Calculated properties

transition-state theory on r2SCAN-D4//PBE0-D3(BJ) run on gas-phase reaction SiH2(NEt2)2 + HF → SiHF(NEt2)2 + H2 (remark: not checked against measurements; the barrier from the reactants' complex may be much higher) finished: log10 of the reaction frequency per molecule (s⁻¹) in 100 Pa of co-reactant at 200 °C = -7.3, log10 of the reaction frequency per molecule (s⁻¹) in 100 Pa of co-reactant at 300 °C = -5.7, log10 of the reaction frequency per molecule (s⁻¹) in 100 Pa of co-reactant at 400 °C = -4.6
RPBE on r2SCAN geometries run on cubic RuTi in Pm-3m, no. 221, Mo diffusing by the vacancy mechanism, Ti-site substitutional–vacancy pair, vacancy also on the Ti site (remark: the same calculation in r2SCAN missed its lab check) finished: diffusion activation energy at constant vacancy concentration = 2.76 eV
r2SCAN run on cubic AlNi in Pm-3m, no. 221, uniaxial strain ⊥ (111), zero transverse strain (remark: past the first instability in r2SCAN) finished: ΔV/V0 at 15% tensile strain = 15.0 %, ΔV/V0 at 18% tensile strain = 18.0 %, ΔV/V0 at 21% tensile strain = 21.0 %, ΔV/V0 at 24% tensile strain = 24.0 %, ΔV/V0 at 27% tensile strain = 27.0 %, ΔV/V0 at 30% tensile strain = 30.0 %
detailed balance with unit sticking on optB88-vdW//rev-vdW-DF2 run on O₂ on Si-terminated MnP-type RhSi(011), axes b < a < c (remark: the same calculation in rev-vdW-DF2 missed its lab check on binding energies) finished: lg(k_des/s⁻¹) at T = 200 °C = -8.6, lg(k_des/s⁻¹) at T = 300 °C = -4.3, lg(k_des/s⁻¹) at T = 400 °C = -1.3
optB88-vdW//rev-vdW-DF2 run on CH₃CH(CH₃)OH* → CH₃CH(CH₃)O* + H* on Mo(110) (remark: the same calculation in rev-vdW-DF2 missed its lab check) finished: barrier height from the adsorbed reactant to the transition state = 0.30 eV, energy of the activated complex relative to the reactant in the gas phase = -0.78 eV
r2SCAN-D4//ωB97X-D3(BJ) run on the gas-phase dissociative electron attachment e⁻ + PtBr3 → PtBr2 + Br⁻ (remark: not checked against measurements) finished: 0 K thermochemical threshold energy = -1.63 eV
HSE06 run on tetragonal Cl₂Cu₄La₅O₄P₄ in I4/mmm, no. 139, relaxed using the r2SCAN functional finished: average Fermi velocity = 5.86 ×10⁵ m/s
LAK on r2SCAN geometries run on amorphous InGaZnO4 (cooled at 3 K/ps), In atom (neighbours O at 2.10, 2.11, 2.16, 2.19 and 2.25 Å; nearest metal Zn at 3.18 Å; 3.46 Å from the defect) at an O vacancy (charge +1; the missing O was bonded to 3 Ga; nearest metals Ga at 1.9 Å, Ga at 1.9 Å, Ga at 2.2 Å, Ga at 2.9 Å and Zn at 3.4 Å) (remark: a learned potential made the glass; this form is never the stable one in HSE06) finished: Ns↑ − Ns↓ in the atom's PAW sphere = -0.001 electrons, p-orbital spin population in the atom's PAW sphere = -0.002 electrons, d spin density integrated over the atom's PAW sphere = 0.000 electrons
ωB97M-V/SMD//B3LYP-D4 run on HF₂⁻ attack on the germanium model cluster Ge(GeH₃)₂F-H in water with cleavage of the Ge–H bond, associative pathway, 3 additional explicit waters, etchant concentration 1 mol/L (remark: this method missed its lab check) finished: Gibbs free energy of the reactant complex relative to the separated reactants at 25 °C = 25.3 kJ mol⁻¹, relative Gibbs energy of the intermediate adduct (25 °C, separated reactants taken as zero) = 20.1 kJ mol⁻¹, Gibbs free energy of TS2 (Ge–H bond cleavage with H transfer) relative to the separated reactants at 25 °C = 118.2 kJ mol⁻¹, product-complex free energy at 25 °C, referenced to the free reactants = -6.6 kJ mol⁻¹
HSE06 (partly with r2SCAN force constants) + T-matrix and Boltzmann transport run on zinc-blende AlAs in F-43m, no. 216, O-for-As substitution, off-centre O configuration with q = -1, phonon–electron scattering omitted (remark: the same calculation in r2SCAN missed its lab check on dopants that give free carriers; the defect's scattering is probably a little low) finished: number density of defects degrading the 300 K lattice thermal conductivity by 10% = 2.6e+18 cm^-3, number density of defects degrading the 300 K lattice thermal conductivity by 50% = 3.2e+19 cm^-3
ωB97M(2)//PBE0-D3(BJ) run on gas-phase reaction Al(EtCp)Cl2 → Al(EtCp)Cl + Cl (remark: not checked against measurements) finished: reaction enthalpy at 298 K = 473.3 kJ mol⁻¹
harmonic transition-state theory on RPBE//rev-vdW-DF2 run on the reaction cyclo[C(O)CCHCHCCHCHCH2]* → CCHCHCCHCHCH2CO* on Rh(211) finished: log10 of the rate constant of the forward reaction in s⁻¹ at 200 °C = 9.7, log10 of the rate constant of the forward reaction in s⁻¹ at 300 °C = 10.3, log10 of the rate constant of the forward reaction in s⁻¹ at 400 °C = 10.7, log10 of the reverse rate coefficient in s⁻¹ at 300 °C = 0.2
scalar-relativistic PBE0 run on single gas-phase pair of neutral O and Co atoms, lowest electronic state found, relative to the separated-atom limit (remark: not checked against measurements) finished: interaction potential at an internuclear distance of 0.4 Å = 865.7 eV, interaction potential at an internuclear distance of 0.45 Å = 601.5 eV, interaction potential at an internuclear distance of 0.5 Å = 419.8 eV, interaction potential at an internuclear distance of 0.6 Å = 213.1 eV, interaction potential at an internuclear distance of 0.7 Å = 114.7 eV, interaction potential at an internuclear distance of 0.8 Å = 64.60 eV
ωB97X-D3(BJ) run on gaseous ZrMeF⁻, doublet, anion of: fluoro(methyl)zirconium finished: q_Hirshfeld(Zr) = -0.24 e, net Hirshfeld charge on the Me ligand = -0.40 e, q_Hirshfeld(F) = -0.35 e, Hirshfeld spin density on Zr = 0.98, Hirshfeld spin population on CH₃ = 0.01, Hirshfeld spin density on F = 0.01
RPBE on rescaled r2SCAN geometries run on tetragonal AsTa in I4₁md, no. 109, unsupported 0.67-nm-thick nanosheet with (112) faces, made, Ta-terminated upper face, dissimilar lower face, 6 atomic layers, I ∥ [11-1] at 300 K (remark: not checked against measurements; functionals differ widely on its moments) finished: ballistic Landauer conductance per width = 1.73 G₀/nm, area-specific ballistic conductance G_bal/A = 0.196 ×10¹⁵ S/m², ratio of ballistic conductance per cross-sectional area to that of the bulk = 7.87, conductivity relative to bulk at the same constant relaxation time = 3.69, G↑/(G↑ + G↓) in the ballistic limit (↑ = majority spin) = 47 %
ωB97M-V//ωB97X-D3(BJ) run on the gas-phase ion-pair formation e⁻ + ZnCl(OCH2CF3) → ZnCl⁻ + OCH2CF3⁺ (rearranged) + e⁻ (remark: not checked against measurements) finished: 0 K thermochemical threshold energy = 9.35 eV
rev-vdW-DF2//r2SCAN+rVV10 run on a-Si₃N₄ surface bearing 4.3 NH₂ groups and 4.3 NH groups per nm², reaction Ru(PhEt)(Et-chd) → Ru(PhEt)* + Et-chd (Ru(PhEt)(Et-chd) = (1-ethyl-1,4-cyclohexadiene)(ethylbenzene)ruthenium), 1.16 nm² periodic slab model (remark: r2SCAN+rVV10 missed its lab check on barriers; a lower path may exist; an approximate top, which may be no true saddle; its edge-sharing tetrahedra may be unusually reactive; one patch of a glass that a learned potential made; the slab has a lower form) finished: ETS relative to the separated reactants = 1.50 eV
ωB97M-V//ωB97X-D3(BJ) run on gaseous TeH(SiH3), name: hydrido(silyl)tellurium finished: Te 5p contribution to the orbital from which the electron is removed in vertical ionisation = 94 %, H 1s contribution to the orbital from which the electron is removed in vertical ionisation = 5 %, hole-orbital RMS radius (vertical ionisation) = 1.7 Å
LC-ωPBE-D3(BJ)/SMD//B3LYP-D4 with no outer waters run on ligand-exchange equilibrium [SiO(OH)₃]⁻ + C₂H₆O₂ ⇌ [SiO(C₂H₅O₂)(OH)₂]⁻ + H₂O in water, ligand, in any protonation state: ethylene glycol (remark: not checked against measurements, and ωB97M-V/SMD's mean absolute error on binding constants is 8.1 log units) finished: log10 equilibrium constant (25 °C) = 0.2
r2SCAN ΔSCF run on amorphous In-Ga oxide (In:Ga = 1:1), Ga atom (neighbours O at 1.84, 1.84 and 1.89 Å; H at 1.66 Å; nearest metal Ga at 3.12 Å; 1.66 Å from the defect) at an O vacancy holding one H (charge -1; as H on metal; the missing O was bonded to 1 In and 2 Ga; nearest metals Ga at 1.9 Å, Ga at 2.1 Å, In at 2.2 Å, In at 3.5 Å and Ga at 3.7 Å) (remark: not checked against measurements; a learned potential made the glass; metals trap two of the electrons, and in HSE06 such forms are almost never as stable as charge +1; without the cell's charged background, about 0.2 eV higher per unit of positive charge) finished: Ga 2p core-level shift (CLS) from the mean Ga binding energy in the pristine film = 0.07 eV
r2SCAN molecular dynamics run on hexagonal AlN in P6₃mc, no. 186, recoil event initiated on the nitrogen sublattice, wurtzite-type, 192-atom supercell at 0 K, one trajectory with recoil energy 39.1 eV, recoil atom 4-fold coordinated by Al, moving toward one bonding partner ~3° off their bond axis, 3° from head-on with a bonding partner, polar angle 71° from c, Al atom 1.9 Å along the launch line and 0.1 Å off it finished: time of maximum E_pot = 68.4 fs, recoil atom displacement at peak potential energy = 0.85 Å, minimum Al–Al pair separation r_min attained in the simulation box = 1.84 Å, minimum Al–N pair separation r_min attained in the simulation box = 1.06 Å, minimum N–N pair separation r_min attained in the simulation box = 2.06 Å
CCSD(T)//PBE0-D3(BJ) run on gas-phase reaction YCl2(NCO) → YCl2 + NCO (remark: not checked against measurements) finished: BDE_298 = 514.6 kJ mol⁻¹
r2SCAN run on glassy In₂O₃, O atom (bonded to 4 In; 3.12 Å from the defect) at interstitial H (charge -1; as H on metal; nearest metals In at 1.8 Å, In at 2.0 Å, In at 2.5 Å, In at 3.3 Å and In at 3.7 Å) (remark: not checked against measurements; a learned potential made the glass; usually not the lowest form at this charge; without the cell's charged background, about 0.2 eV higher per unit of positive charge; with the core hole its sign may differ) finished: initial-state chemical shift of the O 1s binding energy from its mean in the defect-free film = 0.63 eV, initial-state ΔBE(O 1s) vs. the same atom without the defect = -0.08 eV
r2SCAN on r2SCAN+rVV10 geometries run on bare (111)-oriented iridium surface, C atom (in C9H15Pt; bonded to H, 2 C and Pt, and to Ir of the surface; one of 2 alike) of the adsorbed product of the step Pt(MeCp)Me3 → C9H15Pt* + H* (Pt(MeCp)Me3 dissociates at a C-H bond of the ring's methyl), areal coverage of 0.98 per square nanometer (remark: the product may have lower forms) finished: ground-state Bader charge of C = -0.16 e, Bader charge on C in the core-hole state, including the charge of the hole = -1.20 e, ΔN_Bader of the adsorbate (core-hole state minus ground state, overestimates charge transfer) = 0.76